Simulation summary

Task: estimate the optB88-vdW//r2SCAN+rVV10 result for Mo(CO)6 adsorbed on a full inhibitor layer of 1-hexyne (bound by BuCCH → C6H9* + ½ H2; 5.6 per nm²) on clean TiN (100) facet (1.78 nm² cell) (remark: not checked against measurements; its electronic state is in doubt).
Answer: ΔE_ads for the molecularly adsorbed state (negative = stable) -0.45 eV

Task: estimate the optB88-vdW//r2SCAN+rVV10 result for RuO4 adsorbed on a full inhibitor layer of diethyl sulfide (bound by Et2S → C2H5S* + C2H5*; 2.5 per nm²), less one molecule per cell, on clean Ru(0001) surface (1.57 nm² cell) (remark: not checked against measurements; a structure isn't fully relaxed).
Answer: ΔE_ads for the molecularly adsorbed state (negative = stable) -4.24 eV

Task: estimate the transition-state theory on optB88-vdW//r2SCAN+rVV10 result for the reaction HfCl4 → HfCl3* + Cl* at a full inhibitor layer of butylsilane (bound by SiH3(nBu) → SiC4H11* + ½ H2; 4.7 per nm²) on clean W(110) surface (1.48 nm² cell, gas at 10 Pa) (remark: not checked against measurements; from a constrained structure, not a true saddle; other bonds change too; the top may be a constrained point on the way into the layer; with estimated vibrations).
Answer: Arrhenius activation energy of the reaction from the adsorbed state at 250 °C 1.52 eV, decadic logarithm of the rate coefficient in s⁻¹ for reaction out of the adsorbed state at 250 °C -3.0, lg(k_rev/s⁻¹), T = 250 °C 7.3 and log10 of the forward rate per site in s⁻¹ at 250 °C, ignoring the reverse reaction -11.7

Task: estimate the r2SCAN+rVV10 result for the reaction N-H* + HfCl4 → N-HfCl3* + HCl on aminated m-HfO₂(001) with 3.8 bridging NH₂/nm² and 3.8 bridging OH/nm² (1.06 nm² cell) (remark: this method missed its lab check on barriers; the slab has a lower form).
Answer: transition-state energy relative to the adsorbed state 1.44 eV and transition-state energy relative to the separated reactants -0.95 eV